DFT results

## Mg16FeCo15Ge16 [I-42m]
r2SCAN results
net magnetic moment: 0.02 μB/atom